{"formula": "La₂OSeF₂", "sg": "P6₃/m, No. 176", "case": "at 300 kelvin", "xc": "r2SCAN", "100 × F_cubic/F_harmonic at classical thermal displacements": 16, "four-phonon scattering as a percentage of all scattering of heat-carrying phonons": 5, "percentage of κ_lat carried by phonon coherences": 13}
{"formula": "Ga₄TiO₈", "sg": "C2/m, No. 12", "case": "n-type conduction", "xc": "HSE06+SOC", "thermopower at 900 K for a doping level of 1e+18 cm⁻³ [uV/K]": -733, "thermopower at 900 K for a doping level of 1e+19 cm⁻³ [uV/K]": -534, "thermopower at 900 K for a doping level of 1e+20 cm⁻³ [uV/K]": -336, "thermopower at 900 K for a doping level of 1e+21 cm⁻³ [uV/K]": -136}